When thermal ALD of Rh on Rh(111) using Rh(acac)(cod) and (CH3)3CNH2 (doses: 10 Pa for 2 s then 100 Pa for 10 s, with 5 s purges, acac: acetylacetonate, cod: 1,5-cyclooctadiene) is calculated with a mean-field microkinetic model on RPBE//rev-vdW-DF2 (worse than guessing on published processes) (remark: this model missed its lab check; the model has no sink for the precursor's carbon, so any that stays limits growth; no growth of Rh; that may be false, as this functional puts deposition too far uphill), the net Rh growth per cycle (100 °C) is 0.00 atoms/nm², the net Rh growth per cycle (200 °C) is 0.00 atoms/nm² and the net Rh growth per cycle (300 °C) is 0.00 atoms/nm².